Relaxed structures from a DFT study of the reaction Si-H* + Ni(iPr-amd)2 → Si-Ni(iPr-amd)* + HiPr-amd (ligand exchange on a hydrogen-ended surface; iPr-amd = N,N'-diisopropylacetamidinato) on Si(100)-(2×1), with one H on each dimer atom

They can include metastable forms and reference structures, such as a clean host or a free molecule. Learned potentials proposed many of the starting structures, and made any amorphous part.

A slab (C16H58N4NiSi56), relaxed in r2SCAN+rVV10 with the first 32 atoms held:
135
Lattice="10.8715 0 0 0 10.8715 0 0 0 30" pbc="T T F"
H 0.806 0.806 6.005
H 6.239 0.804 6
H 1.912 1.912 6.005
H 7.35 1.914 6
H 3.524 3.524 6.005
H 8.957 3.522 6
H 4.63 4.63 6.005
H 10.068 4.632 6
H 0.804 6.239 6
H 6.242 6.242 6.005
H 7.348 7.348 6.005
H 1.914 7.35 6
H 3.522 8.957 6
H 8.959 8.959 6.005
H 4.632 10.068 6
H 10.066 10.066 6.005
Si 0 0 6.928
Si 5.436 0 6.928
Si 2.718 2.718 6.928
Si 8.154 2.718 6.928
Si 0 5.436 6.928
Si 5.436 5.436 6.928
Si 2.718 8.154 6.928
Si 8.154 8.154 6.928
Si 4.077 1.359 8.287
Si 9.513 1.359 8.287
Si 1.359 4.077 8.287
Si 6.795 4.077 8.287
Si 4.077 6.795 8.287
Si 9.513 6.795 8.287
Si 1.359 9.513 8.287
Si 6.795 9.513 8.287
Si 8.133 0.021 9.643
Si 5.461 2.694 9.642
Si 10.848 2.741 9.644
Si 8.176 5.412 9.644
Si 2.692 5.462 9.641
Si 0.023 8.132 9.644
Si 5.412 8.176 9.644
Si 2.74 10.848 9.644
Si 1.356 1.358 10.918
Si 4.077 4.08 10.908
Si 6.794 6.795 10.919
Si 9.514 9.513 10.922
Si 6.799 1.359 11.081
Si 9.514 4.078 11.086
Si 1.357 6.796 11.085
Si 4.074 9.51 11.084
Si 0.001 0 12.242
Si 2.719 2.725 12.221
Si 5.431 5.434 12.23
Si 8.155 8.151 12.235
Si 8.158 2.715 12.485
Si -0.001 5.438 12.488
Si 2.712 8.154 12.489
Si 5.439 10.869 12.475
Si 9.587 1.281 13.737
Si 4.004 1.438 13.701
Si 1.437 3.999 13.721
Si 6.718 4.15 13.718
Si 4.147 6.714 13.725
Si 9.442 6.877 13.733
Si 6.874 9.442 13.721
Si 1.277 9.585 13.738
Si 2.226 0.511 14.925
Si 0.518 2.208 14.941
Si 4.932 3.215 14.935
Si 3.229 4.917 14.943
Si 7.64 5.944 14.929
Si 5.944 7.645 14.923
Si 10.356 8.668 14.964
Si 8.658 10.363 14.954
H 2.66 0.158 16.304
H 0.164 2.601 16.337
H 5.308 2.829 16.331
H 2.856 5.273 16.346
H 7.971 5.567 16.335
H 5.578 8.002 16.322
H 8.276 10.728 16.345
H 10.695 8.312 16.37
H 2.672 8.521 16.466
H 10.802 5.99 16.872
H 8.886 2.226 17.273
H 1.82 7.407 17.527
C 2.653 8.107 17.478
H 3.581 7.553 17.634
H 9.659 4.938 17.713
H 6.435 10.097 17.653
H 0.519 4.619 17.823
C 10.64 5.413 17.784
H 1.822 2.161 18.12
C 8.66 2.046 18.325
H 3.272 9.965 18.284
H 7.926 1.241 18.37
N 1.203 9.845 18.378
H 5.652 8.755 18.491
C 2.5 9.22 18.508
C 0.959 0.26 18.587
N 10.511 0.456 18.578
C 6.102 9.74 18.629
H 2.991 0.97 18.697
H 8.206 2.949 18.741
C 1.976 1.337 18.822
Ni 10.254 9.425 18.759
H 10.644 2.499 18.918
H 7.953 5.729 18.854
N 9.99 7.535 18.937
C 10.755 6.304 19.023
H 5.323 10.413 19
C 9.928 1.684 19.09
H 0.923 6.632 19.071
H 6.699 6.948 19.09
N 8.437 9.013 19.115
C 8.696 7.71 19.172
C 7.687 6.625 19.413
C 7.265 9.704 19.619
H 7.591 10.738 19.739
H 1.877 1.743 19.831
C 2.724 8.73 19.939
H 3.674 8.199 20.034
H 1.916 8.061 20.243
H 9.552 4.987 20.296
C 10.513 5.501 20.305
H 0.417 4.738 20.412
H 7.634 6.362 20.471
C 9.689 1.593 20.599
H 2.73 9.574 20.633
H 9.041 0.747 20.834
H 9.224 2.505 20.983
H 6.326 8.265 20.979
C 6.811 9.242 21.006
H 10.631 1.439 21.13
H 10.55 6.152 21.181
H 6.089 9.952 21.416
H 7.662 9.185 21.687

A slab (C16H58N4NiSi56), relaxed in r2SCAN+rVV10 with the first 32 atoms held:
135
Lattice="10.8715 0 0 0 10.8715 0 0 0 30" pbc="T T F"
H 0.806 0.806 6.005
H 6.239 0.804 6
H 1.912 1.912 6.005
H 7.35 1.914 6
H 3.524 3.524 6.005
H 8.957 3.522 6
H 4.63 4.63 6.005
H 10.068 4.632 6
H 0.804 6.239 6
H 6.242 6.242 6.005
H 7.348 7.348 6.005
H 1.914 7.35 6
H 3.522 8.957 6
H 8.959 8.959 6.005
H 4.632 10.068 6
H 10.066 10.066 6.005
Si 0 0 6.928
Si 5.436 0 6.928
Si 2.718 2.718 6.928
Si 8.154 2.718 6.928
Si 0 5.436 6.928
Si 5.436 5.436 6.928
Si 2.718 8.154 6.928
Si 8.154 8.154 6.928
Si 4.077 1.359 8.287
Si 9.513 1.359 8.287
Si 1.359 4.077 8.287
Si 6.795 4.077 8.287
Si 4.077 6.795 8.287
Si 9.513 6.795 8.287
Si 1.359 9.513 8.287
Si 6.795 9.513 8.287
Si 8.133 0.021 9.644
Si 5.461 2.693 9.641
Si 10.849 2.741 9.644
Si 8.176 5.412 9.643
Si 2.693 5.461 9.642
Si 0.022 8.133 9.645
Si 5.411 8.177 9.643
Si 2.74 10.848 9.643
Si 1.358 1.358 10.918
Si 4.077 4.077 10.908
Si 6.793 6.794 10.916
Si 9.515 9.514 10.924
Si 6.797 1.357 11.083
Si 9.513 4.078 11.083
Si 1.358 6.797 11.084
Si 4.074 9.511 11.084
Si 0.003 0.004 12.243
Si 2.722 2.72 12.225
Si 5.43 5.433 12.227
Si 8.152 8.15 12.232
Si 8.157 2.716 12.483
Si 0 5.439 12.484
Si 2.714 8.156 12.49
Si 5.436 10.869 12.479
Si 9.586 1.286 13.736
Si 4.004 1.436 13.716
Si 1.44 4.002 13.716
Si 6.716 4.15 13.714
Si 4.15 6.714 13.723
Si 9.44 6.875 13.727
Si 6.871 9.439 13.72
Si 1.279 9.587 13.739
Si 2.217 0.514 14.938
Si 0.518 2.216 14.938
Si 4.933 3.221 14.941
Si 3.227 4.922 14.944
Si 7.644 5.937 14.929
Si 5.946 7.639 14.927
Si 8.653 10.367 14.945
Si 10.348 8.671 14.951
H 2.62 0.17 16.334
H 0.185 2.621 16.336
H 5.314 2.842 16.337
H 2.846 5.284 16.344
H 7.994 5.533 16.323
H 5.561 7.991 16.321
H 8.274 10.723 16.336
H 10.688 8.316 16.351
H 2.614 8.781 16.794
H 8.933 2.427 17.04
H 10.38 6.046 16.993
H 6.041 10.618 17.052
H 1.629 7.442 17.374
C 2.4 8.154 17.662
H 7.698 1.548 17.925
H 3.305 7.591 17.909
H 4.955 9.503 17.884
C 8.523 2.25 18.036
C 10.473 5.735 18.035
C 5.564 10.4 18.009
H 10.547 4.645 18.061
H 4.893 0.358 18.25
H 6.546 6.359 18.211
H 1.491 2 18.3
H 8.121 3.194 18.413
H 0.53 6.141 18.434
N 10.125 0.437 18.541
H 8.414 5.616 18.494
N 0.697 9.686 18.576
C 0.542 0.125 18.689
N 8.973 7.602 18.659
Ni 9.625 9.458 18.657
H 2.611 0.732 18.787
H 5.605 7.725 18.804
C 7.727 8.046 18.798
C 1.951 9.005 18.848
N 7.72 9.372 18.76
H 10.429 2.451 18.928
C 9.276 6.193 18.853
C 6.522 7.163 18.95
C 1.618 1.137 18.957
C 9.607 1.725 18.974
H 2.73 9.755 19.02
C 6.614 10.247 19.114
H 7.073 0.355 19.223
H 6.493 6.701 19.94
H 1.564 1.495 19.989
H 1.065 7.424 20.024
C 1.842 8.18 20.128
C 9.467 5.851 20.333
H 2.787 7.677 20.348
C 9.152 1.661 20.436
H 9.71 4.792 20.457
H 5.363 9.035 20.453
C 5.974 9.938 20.471
H 8.427 0.86 20.582
H 8.698 2.603 20.753
H 10.279 6.441 20.759
H 5.326 10.766 20.771
H 8.565 6.066 20.909
H 1.579 8.817 20.974
H 10.003 1.452 21.088
H 6.744 9.814 21.235

A slab (C16H58N4NiSi56), relaxed in r2SCAN+rVV10 with the first 32 atoms held:
135
Lattice="10.8715 0 0 0 10.8715 0 0 0 30" pbc="T T F"
H 0.806 0.806 6.005
H 6.239 0.804 6
H 1.912 1.912 6.005
H 7.35 1.914 6
H 3.524 3.524 6.005
H 8.957 3.522 6
H 4.63 4.63 6.005
H 10.068 4.632 6
H 0.804 6.239 6
H 6.242 6.242 6.005
H 7.348 7.348 6.005
H 1.914 7.35 6
H 3.522 8.957 6
H 8.959 8.959 6.005
H 4.632 10.068 6
H 10.066 10.066 6.005
Si 0 0 6.928
Si 5.436 0 6.928
Si 2.718 2.718 6.928
Si 8.154 2.718 6.928
Si 0 5.436 6.928
Si 5.436 5.436 6.928
Si 2.718 8.154 6.928
Si 8.154 8.154 6.928
Si 4.077 1.359 8.287
Si 9.513 1.359 8.287
Si 1.359 4.077 8.287
Si 6.795 4.077 8.287
Si 4.077 6.795 8.287
Si 9.513 6.795 8.287
Si 1.359 9.513 8.287
Si 6.795 9.513 8.287
Si 8.13 0.026 9.642
Si 5.463 2.694 9.643
Si 10.847 2.74 9.645
Si 8.176 5.41 9.644
Si 2.697 5.458 9.642
Si 0.023 8.133 9.642
Si 5.412 8.176 9.644
Si 2.738 10.85 9.645
Si 1.354 1.358 10.923
Si 4.081 4.076 10.915
Si 6.793 6.79 10.917
Si 9.513 9.52 10.915
Si 6.8 1.364 11.087
Si 9.507 4.071 11.089
Si 1.359 6.794 11.077
Si 4.077 9.515 11.083
Si 10.86 0.007 12.245
Si 2.723 2.718 12.227
Si 5.437 5.43 12.24
Si 8.154 8.156 12.22
Si 5.44 0.005 12.48
Si 8.154 2.714 12.507
Si 0 5.434 12.475
Si 2.715 8.154 12.477
Si 4.005 1.436 13.722
Si 1.437 4.002 13.711
Si 6.712 4.149 13.748
Si 4.148 6.722 13.719
Si 9.439 6.874 13.707
Si 6.879 9.442 13.711
Si 1.278 9.582 13.717
Si 9.586 1.281 13.763
Si 2.212 0.501 14.921
Si 0.537 2.209 14.94
Si 3.211 4.939 14.939
Si 7.645 5.963 14.925
Si 5.945 7.655 14.917
Si 10.363 8.653 14.939
Si 4.904 3.231 14.955
Si 8.653 10.348 14.965
H 2.552 0.131 16.321
H 2.828 5.322 16.333
H 8.028 5.653 16.334
H 5.594 8.013 16.321
H 10.748 8.252 16.328
H 0.261 2.596 16.351
H 5.234 2.848 16.361
H 8.923 3.365 16.358
H 8.253 10.667 16.365
H 7.39 2.493 16.563
C 8.329 2.763 17.05
H 4.177 9.636 17.139
H 8.863 1.837 17.261
H 10.57 10.491 17.743
H 2.967 1.538 18.112
H 3.184 3.287 18.117
H 7.548 4.461 18.051
H 5.25 4.813 18.143
H 3.062 8.729 18.175
C 3.877 9.458 18.172
C 8.06 3.534 18.336
H 7.313 7.565 18.311
H 10.517 1.259 18.396
H 9.962 4.563 18.372
H 5.421 8.046 18.491
H 8.953 8.179 18.532
H 3.501 10.399 18.571
C 10.603 0.206 18.665
C 2.872 2.436 18.726
C 7.942 8.197 18.938
N 6.134 9.943 18.941
H 1.817 2.567 18.981
C 9.353 3.94 19.034
C 5.065 8.964 18.978
C 7.41 9.602 18.969
N 8.17 10.698 19
H 0.711 0.059 19.128
Ni 6.6 0.93 19.231
N 7.173 2.77 19.206
C 5.456 4.597 19.197
H 9.944 3.068 19.314
C 5.911 3.174 19.368
H 6.225 5.291 19.537
C 9.494 10.646 19.62
N 5.141 2.146 19.678
H 4.541 4.79 19.753
H 9.138 4.505 19.944
H 7.966 7.751 19.936
H 9.702 9.606 19.899
C 3.73 2.318 19.986
H 3.214 0.254 20.398
H 3.858 7.893 20.436
C 4.696 8.594 20.416
H 3.628 3.257 20.547
H 9.194 1.619 20.712
C 9.495 0.591 20.91
C 3.23 1.216 20.907
H 5.545 8.128 20.92
H 4.421 9.483 20.984
H 2.213 1.437 21.238
H 10.488 0.589 21.368
H 8.782 0.174 21.625
H 3.873 1.127 21.784

A slab (C16H58N4NiSi56, net moment 2 μB), relaxed in r2SCAN+rVV10 with the first 32 atoms held:
135
Lattice="10.8715 0 0 0 10.8715 0 0 0 30" pbc="T T F"
H 0.806 0.806 6.006
H 6.239 0.804 6
H 1.912 1.912 6.006
H 7.35 1.914 6
H 3.524 3.524 6.006
H 8.957 3.522 6
H 4.63 4.63 6.006
H 10.068 4.632 6
H 0.804 6.239 6
H 6.242 6.242 6.006
H 7.348 7.348 6.006
H 1.914 7.35 6
H 3.522 8.957 6
H 8.959 8.959 6.006
H 4.632 10.068 6
H 10.066 10.066 6.006
Si 0 0 6.928
Si 5.436 0 6.928
Si 2.718 2.718 6.928
Si 8.154 2.718 6.928
Si 0 5.436 6.928
Si 5.436 5.436 6.928
Si 2.718 8.154 6.928
Si 8.154 8.154 6.928
Si 4.077 1.359 8.287
Si 9.513 1.359 8.287
Si 1.359 4.077 8.287
Si 6.795 4.077 8.287
Si 4.077 6.795 8.287
Si 9.513 6.795 8.287
Si 1.359 9.513 8.287
Si 6.795 9.513 8.287
Si 8.132 0.026 9.644
Si 5.463 2.695 9.642
Si 10.847 2.74 9.646
Si 8.177 5.409 9.644
Si 2.696 5.459 9.642
Si 0.023 8.133 9.643
Si 5.412 8.177 9.644
Si 2.738 10.85 9.644
Si 1.354 1.357 10.924
Si 4.081 4.076 10.912
Si 6.794 6.79 10.915
Si 9.517 9.519 10.918
Si 6.803 1.366 11.087
Si 9.506 4.069 11.089
Si 1.356 6.794 11.08
Si 4.077 9.517 11.081
Si 2.723 2.718 12.225
Si 5.436 5.432 12.235
Si 8.157 8.153 12.218
Si 10.865 0.005 12.253
Si 5.441 0.009 12.475
Si 8.155 2.715 12.512
Si 10.868 5.431 12.477
Si 2.713 8.156 12.476
Si 4.008 1.44 13.719
Si 1.435 3.998 13.71
Si 6.709 4.156 13.746
Si 4.146 6.724 13.711
Si 9.436 6.87 13.712
Si 6.878 9.442 13.7
Si 1.285 9.583 13.729
Si 9.59 1.278 13.771
Si 2.232 0.497 14.938
Si 0.544 2.205 14.949
Si 3.207 4.945 14.933
Si 7.631 5.973 14.93
Si 5.933 7.668 14.912
Si 10.367 8.645 14.943
Si 4.9 3.241 14.952
Si 8.654 10.334 14.959
H 8.652 3.4 16.195
H 2.616 0.13 16.333
H 2.823 5.324 16.326
H 8.002 5.649 16.338
H 5.566 8.052 16.303
H 10.744 8.249 16.335
H 0.253 2.603 16.354
H 5.221 2.871 16.362
H 8.247 10.63 16.362
H 7.353 2.221 16.485
C 8.248 2.679 16.908
H 8.988 1.892 17.059
H 10.701 10.744 17.465
H 4.41 9.667 17.597
H 7.191 4.123 18.09
H 9.611 4.716 18.116
C 7.942 3.329 18.247
H 9.048 7.296 18.214
H 5.566 7.633 18.393
C 0.037 10.819 18.536
H 3.335 8.693 18.616
C 4.247 9.294 18.61
H 7.435 6.795 18.735
H 1.116 10.74 18.686
C 9.216 3.967 18.808
H 10.581 0.934 18.874
H 10.491 8.76 18.931
H 9.979 3.198 18.951
C 8.277 7.442 18.973
C 7.873 8.885 19.034
N 6.621 9.329 19.023
N 7.412 2.293 19.104
C 5.447 8.484 19.081
N 8.739 9.89 19.089
Ni 7.253 0.341 19.253
C 10.159 9.739 19.307
H 4.098 10.157 19.265
H 9.04 4.451 19.769
H 8.7 7.121 19.928
H 6.695 4.604 20.211
C 6.969 2.476 20.35
H 4.333 7.265 20.497
C 5.208 7.92 20.483
H 6.071 7.347 20.83
C 10.487 9.819 20.8
N 6.792 1.321 20.964
C 6.682 3.817 20.963
H 0.689 9.72 20.976
H 5.041 8.734 21.193
H 10.155 10.783 21.194
H 5.705 3.815 21.448
H 9.969 9.035 21.356
H 4.47 0.063 21.568
H 4.205 1.806 21.65
H 7.424 4.059 21.728
C 4.679 0.961 22.155
C 6.191 1.164 22.267
H 6.742 9.957 22.355
H 6.374 2.065 22.869
C 6.852 10.855 22.968
H 7.919 0.165 23.105
H 4.219 0.844 23.139
H 6.398 10.669 23.944

A slab (C8H40N2NiSi56), relaxed in r2SCAN+rVV10 with the first 32 atoms held:
107
Lattice="10.8715 0 0 0 10.8715 0 0 0 30" pbc="T T F"
H 0.806 0.806 6.005
H 6.239 0.804 6
H 1.912 1.912 6.005
H 7.35 1.914 6
H 3.524 3.524 6.005
H 8.957 3.522 6
H 4.63 4.63 6.005
H 10.068 4.632 6
H 0.804 6.239 6
H 6.242 6.242 6.005
H 7.348 7.348 6.005
H 1.914 7.35 6
H 3.522 8.957 6
H 8.959 8.959 6.005
H 4.632 10.068 6
H 10.066 10.066 6.005
Si 0 0 6.928
Si 5.436 0 6.928
Si 2.718 2.718 6.928
Si 8.154 2.718 6.928
Si 0 5.436 6.928
Si 5.436 5.436 6.928
Si 2.718 8.154 6.928
Si 8.154 8.154 6.928
Si 4.077 1.359 8.287
Si 9.513 1.359 8.287
Si 1.359 4.077 8.287
Si 6.795 4.077 8.287
Si 4.077 6.795 8.287
Si 9.513 6.795 8.287
Si 1.359 9.513 8.287
Si 6.795 9.513 8.287
Si 8.131 0.024 9.641
Si 5.456 2.698 9.64
Si 10.852 2.729 9.645
Si 8.175 5.42 9.645
Si 2.694 5.46 9.641
Si 0.026 8.128 9.646
Si 5.423 8.175 9.643
Si 2.729 10.852 9.646
Si 1.344 1.347 10.949
Si 4.076 4.079 10.916
Si 6.806 6.806 10.939
Si 9.512 9.515 10.916
Si 6.793 1.362 11.074
Si 9.516 4.074 11.063
Si 1.364 6.791 11.086
Si 4.074 9.51 11.06
Si 2.718 2.72 12.237
Si 5.436 5.44 12.234
Si 8.192 8.16 12.262
Si 10.858 10.832 12.279
Si 5.414 0.011 12.453
Si 8.144 2.736 12.462
Si 10.865 5.42 12.467
Si 2.732 8.162 12.47
Si 9.567 1.322 13.734
Si 3.999 1.437 13.728
Si 1.43 4 13.723
Si 6.725 4.167 13.725
Si 4.158 6.728 13.722
Si 9.485 6.867 13.733
Si 6.827 9.449 13.703
Si 1.289 9.541 13.745
Si 2.214 0.488 14.935
Si 0.519 2.202 14.948
Si 4.926 3.241 14.931
Si 3.219 4.94 14.934
Si 7.675 5.951 14.939
Si 5.957 7.642 14.944
Si 8.602 10.398 14.882
Si 10.691 8.329 15.13
H 0.761 7.389 15.827
H 2.609 0.145 16.334
H 0.143 2.584 16.343
H 5.298 2.894 16.334
H 2.852 5.308 16.335
H 8.032 5.564 16.337
H 5.575 8.026 16.334
H 6.373 0.212 16.449
Ni 9.389 9.456 16.567
H 8.382 1.765 16.805
H 1.768 8.683 17.39
C 6.205 0.215 17.534
H 0.394 6.45 17.681
H 5.492 1.012 17.751
H 5.765 10.126 17.803
C 8.154 1.767 17.877
N 8.392 10.179 18.04
H 7.481 2.604 18.076
C 7.517 0.437 18.271
N 10.049 8.785 18.312
H 9.092 1.933 18.412
C 1.641 8.847 18.461
H 1.631 9.925 18.635
C 0.345 6.691 18.743
C 9.339 9.75 18.877
C 0.344 8.203 18.951
H 2.505 8.42 18.975
H 10.303 6.252 19.147
H 1.204 6.234 19.239
H 7.282 0.47 19.344
H 0.272 8.384 20.031
C 9.578 10.287 20.26
H 10.606 10.639 20.355
H 8.909 0.239 20.494
H 9.432 9.501 21.003

A slab (C8H40N2NiSi56), relaxed in r2SCAN+rVV10 with the first 32 atoms held:
107
Lattice="10.8715 0 0 0 10.8715 0 0 0 30" pbc="T T F"
H 0.806 0.806 6.005
H 6.239 0.804 6
H 1.912 1.912 6.005
H 7.35 1.914 6
H 3.524 3.524 6.005
H 8.957 3.522 6
H 4.63 4.63 6.005
H 10.068 4.632 6
H 0.804 6.239 6
H 6.242 6.242 6.005
H 7.348 7.348 6.005
H 1.914 7.35 6
H 3.522 8.957 6
H 8.959 8.959 6.005
H 4.632 10.068 6
H 10.066 10.066 6.005
Si 0 0 6.928
Si 5.436 0 6.928
Si 2.718 2.718 6.928
Si 8.154 2.718 6.928
Si 0 5.436 6.928
Si 5.436 5.436 6.928
Si 2.718 8.154 6.928
Si 8.154 8.154 6.928
Si 4.077 1.359 8.287
Si 9.513 1.359 8.287
Si 1.359 4.077 8.287
Si 6.795 4.077 8.287
Si 4.077 6.795 8.287
Si 9.513 6.795 8.287
Si 1.359 9.513 8.287
Si 6.795 9.513 8.287
Si 8.129 0.023 9.641
Si 5.455 2.697 9.64
Si 10.85 2.731 9.642
Si 8.173 5.425 9.647
Si 2.694 5.46 9.641
Si 0.025 8.127 9.646
Si 5.425 8.173 9.644
Si 2.734 10.85 9.645
Si 1.347 1.348 10.938
Si 4.075 4.078 10.916
Si 6.806 6.81 10.95
Si 9.509 9.513 10.916
Si 6.792 1.36 11.075
Si 9.514 4.078 11.06
Si 1.362 6.79 11.086
Si 4.08 9.509 11.062
Si 2.713 2.718 12.232
Si 5.434 5.435 12.238
Si 8.192 8.168 12.28
Si 10.865 10.834 12.262
Si 5.418 0.01 12.463
Si 8.142 2.738 12.455
Si 10.862 5.421 12.468
Si 2.735 8.16 12.465
Si 9.575 1.323 13.705
Si 3.986 1.43 13.723
Si 1.425 3.996 13.721
Si 6.717 4.154 13.73
Si 4.153 6.723 13.723
Si 9.484 6.864 13.743
Si 1.289 9.541 13.73
Si 6.829 9.458 13.736
Si 2.203 0.48 14.937
Si 0.511 2.196 14.943
Si 4.91 3.228 14.93
Si 3.211 4.935 14.934
Si 7.668 5.941 14.937
Si 5.951 7.633 14.949
Si 8.628 10.418 14.885
Si 10.703 8.331 15.125
H 0.774 7.386 15.813
H 2.592 0.124 16.335
H 0.128 2.578 16.334
H 5.251 2.856 16.335
H 2.843 5.301 16.335
H 8.013 5.549 16.336
H 5.567 8.005 16.345
H 7.862 1.717 16.446
Ni 9.576 9.625 16.565
H 6.365 10.553 16.853
H 10.395 6.383 17.39
C 7.887 1.896 17.53
H 1.742 7.784 17.637
H 8.849 2.35 17.768
H 7.087 2.601 17.76
C 6.376 10.796 17.921
N 8.843 10.604 18.045
H 5.53 0.586 18.124
C 7.701 0.589 18.285
N 10.275 8.978 18.305
C 10.245 6.514 18.463
H 6.232 9.864 18.472
H 9.169 6.515 18.652
C 1.519 7.835 18.703
C 0.011 7.821 18.937
C 9.3 9.669 18.879
H 10.688 5.658 18.977
H 1.958 8.754 19.096
H 1.994 6.982 19.194
H 7.683 0.837 19.356
H 10.719 7.895 20.02
C 8.78 9.422 20.267
H 8.421 8.395 20.355
H 7.964 10.094 20.516
H 9.576 9.553 21.002

A slab (C8H40N2NiSi56), relaxed in r2SCAN+rVV10 with the first 32 atoms held:
107
Lattice="10.8715 0 0 0 10.8715 0 0 0 30" pbc="T T F"
H 0.806 0.806 6.005
H 6.239 0.804 6
H 1.912 1.912 6.005
H 7.35 1.914 6
H 3.524 3.524 6.005
H 8.957 3.522 6
H 4.63 4.63 6.005
H 10.068 4.632 6
H 0.804 6.239 6
H 6.242 6.242 6.005
H 7.348 7.348 6.005
H 1.914 7.35 6
H 3.522 8.957 6
H 8.959 8.959 6.005
H 4.632 10.068 6
H 10.066 10.066 6.005
Si 0 0 6.928
Si 5.436 0 6.928
Si 2.718 2.718 6.928
Si 8.154 2.718 6.928
Si 0 5.436 6.928
Si 5.436 5.436 6.928
Si 2.718 8.154 6.928
Si 8.154 8.154 6.928
Si 4.077 1.359 8.287
Si 9.513 1.359 8.287
Si 1.359 4.077 8.287
Si 6.795 4.077 8.287
Si 4.077 6.795 8.287
Si 9.513 6.795 8.287
Si 1.359 9.513 8.287
Si 6.795 9.513 8.287
Si 8.131 0.024 9.641
Si 5.456 2.698 9.64
Si 10.851 2.731 9.648
Si 8.176 5.422 9.644
Si 2.693 5.46 9.642
Si 0.026 8.127 9.646
Si 5.425 8.173 9.641
Si 2.728 10.852 9.644
Si 1.342 1.344 10.95
Si 4.074 4.078 10.916
Si 6.807 6.804 10.941
Si 9.511 9.514 10.916
Si 6.795 1.365 11.073
Si 9.518 4.085 11.067
Si 1.362 6.789 11.087
Si 4.076 9.509 11.053
Si 2.713 2.721 12.235
Si 5.437 5.434 12.235
Si 8.189 8.163 12.266
Si 10.86 10.826 12.28
Si 5.41 0.013 12.445
Si 8.148 2.742 12.457
Si 10.864 5.43 12.484
Si 2.741 8.155 12.461
Si 9.56 1.318 13.721
Si 3.997 1.437 13.72
Si 1.425 3.991 13.731
Si 6.727 4.164 13.728
Si 4.151 6.715 13.721
Si 6.807 9.443 13.698
Si 1.306 9.532 13.738
Si 9.483 6.887 13.754
Si 2.216 0.481 14.926
Si 0.511 2.184 14.948
Si 4.931 3.227 14.934
Si 3.22 4.925 14.939
Si 7.667 5.954 14.942
Si 5.942 7.638 14.943
Si 8.564 10.417 14.873
Si 10.682 8.378 15.138
H 0.661 7.459 15.977
H 2.621 0.126 16.319
H 0.145 2.56 16.346
H 5.3 2.854 16.333
H 2.857 5.3 16.34
H 8.018 5.568 16.342
H 5.561 8.035 16.332
Ni 9.614 9.76 16.536
H 6.548 0.149 16.743
H 8.309 2.01 16.798
H 1.667 8.761 17.5
C 6.497 0.192 17.838
C 8.199 2.039 17.888
H 5.699 0.888 18.103
H 7.423 2.769 18.13
N 10.767 9.526 18.109
N 8.851 10.542 18.104
H 6.241 10.066 18.197
H 9.147 2.382 18.308
C 7.833 0.65 18.406
C 1.211 9.028 18.46
H 2.092 0.139 18.603
H 0.506 7.005 18.747
C 9.953 10.291 18.815
H 3.179 9.69 19.041
C 2.149 10.047 19.113
C 1.116 7.739 19.275
H 2.109 7.313 19.439
H 7.723 0.71 19.498
H 10.778 0.848 20.183
H 1.93 10.201 20.17
C 10.185 10.802 20.206
H 0.659 7.923 20.25
H 9.24 0.152 20.699
H 10.725 10.069 20.801

A slab (C8H40N2NiSi56), relaxed in r2SCAN+rVV10 with the first 32 atoms held:
107
Lattice="10.8715 0 0 0 10.8715 0 0 0 30" pbc="T T F"
H 0.806 0.806 6.006
H 6.239 0.804 6
H 1.912 1.912 6.006
H 7.35 1.914 6
H 3.524 3.524 6.006
H 8.957 3.522 6
H 4.63 4.63 6.006
H 10.068 4.632 6
H 0.804 6.239 6
H 6.242 6.242 6.006
H 7.348 7.348 6.006
H 1.914 7.35 6
H 3.522 8.957 6
H 8.959 8.959 6.006
H 4.632 10.068 6
H 10.066 10.066 6.006
Si 0 0 6.928
Si 5.436 0 6.928
Si 2.718 2.718 6.928
Si 8.154 2.718 6.928
Si 0 5.436 6.928
Si 5.436 5.436 6.928
Si 2.718 8.154 6.928
Si 8.154 8.154 6.928
Si 4.077 1.359 8.287
Si 9.513 1.359 8.287
Si 1.359 4.077 8.287
Si 6.795 4.077 8.287
Si 4.077 6.795 8.287
Si 9.513 6.795 8.287
Si 1.359 9.513 8.287
Si 6.795 9.513 8.287
Si 5.461 2.694 9.647
Si 10.848 2.742 9.638
Si 8.176 5.412 9.638
Si 2.695 5.46 9.647
Si 5.412 8.177 9.635
Si 2.744 10.848 9.639
Si 8.135 0.021 9.653
Si 0.018 8.136 9.651
Si 1.361 1.361 10.905
Si 4.078 4.077 10.922
Si 6.788 6.791 10.903
Si 9.512 9.513 10.945
Si 6.797 1.36 11.092
Si 9.51 4.077 11.076
Si 1.357 6.798 11.087
Si 4.086 9.516 11.074
Si 0.014 0.014 12.243
Si 2.714 2.717 12.227
Si 5.441 5.436 12.235
Si 8.129 8.145 12.237
Si 8.159 2.725 12.489
Si 10.869 5.427 12.48
Si 2.737 8.155 12.473
Si 5.435 10.869 12.491
Si 9.595 1.298 13.732
Si 3.994 1.436 13.721
Si 1.43 3.994 13.722
Si 6.718 4.154 13.738
Si 4.157 6.72 13.725
Si 9.408 6.838 13.715
Si 6.859 9.433 13.746
Si 1.337 9.609 13.718
Si 10.313 8.727 14.748
Si 4.911 3.23 14.934
Si 3.214 4.934 14.93
Si 8.677 10.362 14.905
Si 2.218 0.522 14.969
Si 0.51 2.215 14.962
Si 7.631 5.943 14.971
Si 5.93 7.648 14.965
H 5.251 2.852 16.338
H 2.84 5.308 16.329
H 10.43 8.419 16.312
H 2.614 0.145 16.359
H 8.065 2.051 16.425
H 0.159 2.61 16.357
H 8.023 5.568 16.365
H 5.543 8.016 16.362
Ni 9.743 9.774 16.793
H 6.653 10.828 16.941
H 1.587 7.853 17.339
C 8.06 2.271 17.497
H 8.973 2.82 17.733
H 7.2 2.909 17.704
C 6.692 0.218 18.002
N 9.164 0.173 18.059
H 5.817 0.83 18.236
C 7.98 0.98 18.3
H 10.226 6.935 18.256
H 2.463 9.073 18.267
C 1.83 8.189 18.351
N 10.741 9.6 18.453
H 6.636 10.161 18.575
H 2.392 7.395 18.844
C 9.8 10.355 19.009
C 0.555 8.51 19.12
C 10.534 7.275 19.249
H 7.978 1.247 19.365
H 0.196 6.457 19.739
H 9.633 7.495 19.824
H 0.843 8.84 20.128
C 9.478 10.434 20.471
H 8.46 10.084 20.657
H 9.536 0.596 20.816
H 10.165 9.832 21.059
